{"formula": "CaMg₂P₂", "sg": "P-3m1", "xc": "PBEsol", "average electron effective mass [m₀]": 0.40}
{"formula": "Mg₂Zn₂S₃Se", "sg": "R3m", "xc": "B1WC", "theoretical lowest direct band-gap energy E_dir [eV]": 2.842}
{"formula": "PtSe₂Cl₆", "sg": "P-1", "xc": "HSE06+D3(BJ)", "remark": "doubtful", "harmonic mean of the directional hole effective masses [m₀]": 1.337}
{"formula": "BaGa₃Cd", "sg": "I4mm", "xc": "PET-OMAD-S (machine-learned potential)", "volume per atom [Å³ per atom]": 23.2}
{"formula": "Ir₂ZnAl", "sg": "P4/mmm", "xc": "r2SCAN-L", "ΔE_f [eV/atom]": -0.64}
{"formula": "WNb₃Si₃Ge", "sg": "Pm", "xc": "LDA", "volume per atom [Å³ per atom]": 15.6}
{"formula": "MgCd2ZnSe4", "sg": "R3m", "xc": "HSE06", "theoretical lowest direct band-gap energy E_dir [eV]": 1.879}
{"formula": "NbCrCo", "sg": "Imma", "case": "at 12 GPa", "xc": "r²SCAN", "density of states within about 0.2 eV of the Fermi energy [states/eV per atom]": 1.191}
{"formula": "AsNO", "sg": "I2₁2₁2₁", "xc": "HSEsol", "theoretical energy gap [eV]": 3.97}
{"formula": "La₃LuO₆", "sg": "P3m1", "case": "under 10 GPa pressure", "xc": "LDA", "volume per atom [Å³ per atom]": 13.8}
{"formula": "In₂Ga₂SSe₃", "sg": "Cm", "xc": "rMS-RPBEl", "harmonic mean of the directional hole effective masses [m₀]": 0.361}
{"formula": "LaYGaIn", "sg": "F-43m", "xc": "PBEsol+SOC", "density of states within about 0.2 eV of the Fermi energy [states/eV per atom]": 0.524, "average electron speed at the Fermi level [10⁵ m/s]": 4.172}